| formula | case | method | remark | bond dissociation energy at 0 K [eV] |
|---|---|---|---|---|
| gas-phase dissociation WCl4(OiPr)2 → WCl3(OiPr)2 + Cl | - | r2SCAN-D4//ωB97X-D3(BJ) | not checked against measurements | 2.93 |
| gas-phase dissociation SbMe2(NiPr2) → SbMe2 + NiPr2 | - | PBE0-D3(BJ)//ωB97X-D3(BJ) | not checked against measurements | 2.08 |
| the gas-phase dissociation Ni(OH)(dmamp) → Ni(OH) + dmamp | dmamp: 1-dimethylamino-2-methyl-2-propoxo | PBE0-D3(BJ)//ωB97X-D3(BJ) | not checked against measurements; the double hybrid and the other functionals disagree | 4.32 |
| gas-phase dissociation MnCp(C2Me2)(CO) → Mn(C2Me2)(CO) + Cp | C2Me2: 2-butyne | ωB97M-V//ωB97X-D3(BJ) | not checked against measurements; a ground state's spin is unsure; spin-contaminated | 3.33 |
| the gas-phase dissociation Sn(dmae)2 → Sn(dmae) + dmae | dmae: 2-dimethylaminoethoxo | r2SCAN-D4//ωB97X-D3(BJ) | not checked against measurements | 3.67 |
| gas-phase dissociation GeMe(OMe)2 → GeMe(OMe) + OCH3 | - | CCSD(T)//ωB97X-D3(BJ) | not checked against measurements | 2.19 |
| gas-phase dissociation SbH2(NEt2) → SbH2 + NEt2 | - | PBE0-D3(BJ)//ωB97X-D3(BJ) | not checked against measurements | 1.88 |
| reaction LaCl2(NiPr2)(g) → LaCl2(g) + NiPr2(g) | - | B2GP-PLYP-D3(BJ)//ωB97X-D3(BJ) | not checked against measurements | 3.88 |
| gas-phase dissociation YEt2(OH) → YEt(OH) + C2H5 | - | r2SCAN-D4//ωB97X-D3(BJ) | not checked against measurements | 2.49 |
| dissociation of WCl3Br2 into WCl3Br and Br in the gas phase | - | CCSD(T)//ωB97X-D3(BJ) | not checked against measurements; some of this molecule's thresholds have a large triples correction | 2.07 |
| the gas-phase dissociation NbF5(OMe2) → NbF5 + Me2O | - | B2GP-PLYP-D3(BJ)//ωB97X-D3(BJ) | not checked against measurements | 1.06 |
| gas-phase dissociation WOCl4(py) → WCl4(py) + O | py: pyridine | B2GP-PLYP-D3(BJ)//ωB97X-D3(BJ) | not checked against measurements | 6.15 |
| the gas-phase dissociation Si(OMe)3(Me-amd) → Si(OMe)3 + Me-amd | Me-amd: N,N'-dimethylacetamidinato | r2SCAN-D4//ωB97X-D3(BJ) | not checked against measurements | 4.03 |
| gas-phase dissociation Se(NH2)(OtBu) → Se(OtBu) + NH2 | - | PBE0-D3(BJ)//ωB97X-D3(BJ) | not checked against measurements | 2.51 |
| gas-phase dissociation Ti(NMe2)3(O2CH) → Ti(NMe2)2(O2CH) + NMe2 | - | PBE0-D3(BJ)//ωB97X-D3(BJ) | not checked against measurements | 2.79 |
| the gas-phase dissociation Sc(NMe2)2(OH) → Sc(NMe2)(OH) + NMe2 | - | PBE0-D3(BJ)//ωB97X-D3(BJ) | not checked against measurements | 3.57 |
| dissociation of TaCl4(NiPr2) into TaCl3(NiPr2) and Cl in the gas phase | - | B2GP-PLYP-D3(BJ)//ωB97X-D3(BJ) | not checked against measurements | 3.79 |
| gas-phase dissociation GaCl3(OMe2) → GaCl3 + Me2O | - | CCSD(T)//ωB97X-D3(BJ) | not checked against measurements | 1.12 |
| reaction Cr(C6H6)(CO)3(g) → Cr(CO)3(g) + C6H6(g) | - | ωB97M-V//ωB97X-D3(BJ) | not checked against measurements; the double hybrid and the other functionals disagree; a ground state's spin is unsure | 2.68 |
| gas-phase dissociation Mg(NHMe)(NEtMe) → Mg(NEtMe) + NHMe | - | ωB97M-V//ωB97X-D3(BJ) | not checked against measurements | 3.26 |
| gas-phase dissociation AlMe2(NC4H8) → AlMe2 + NC4H8 | ligand: pyrrolidino | CCSD(T)//ωB97X-D3(BJ) | not checked against measurements | 4.12 |
| gas-phase dissociation GaMe2(OAc) → GaMe(OAc) + CH3 | - | CCSD(T)//ωB97X-D3(BJ) | not checked against measurements | 3.38 |
| gas-phase V(2-methylpropan-2-yl)Cl3 → VCl3 + 2-methylpropan-2-yl | - | PBE0-D3(BJ)//ωB97X-D3(BJ) | not checked against measurements | 1.55 |